Calculated properties

1. HfIrFeB2 (space group I-4m2): LDA (VWN) density of states N(E) averaged over approximately E$_F$ ± 0.2 eV 0.588 states/eV per atom
2. KScTe$_2$ (space group R$\bar{3}$m): MS1 effective mass of electrons 0.67 m_0
3. AgGaTe2 (space group I-42d), -0.5% uniaxial strain along [110]: CHGNet 0.3.0 (machine-learned potential) (remark: doubtful: it relaxed to a cell whose proportions differ from the given one's by over 8%) total energy per atom referenced to zero strain 0.001 meV/atom, uniaxial stress σ (positive in tension) -0.055 GPa
4. Zn$_3$Al$_3$Si$_2$TaO$_{14}$ (space group P321): HSE E$_f$ -2.56 eV/atom
5. BaSc$_2$FeO$_6$ (space group R$\bar{3}$): HSE maximum local spin moment 2.040 Bohr magnetons
6. KSrAs (space group P4/nmm): LAK m$_h$* (harmonic average over directions) 0.991 m_0, median optical transition energy 3.897 eV
7. HfZrCoSi$_2$ (space group C2/m): r²SCAN density of states N(E) averaged over approximately E$_F$ ± 0.2 eV 0.639 states/eV per atom
8. SnMg$_3$O$_4$ (space group R$\bar{3}$m): MS-PBEl theoretical E$_g$^dir 1.022 eV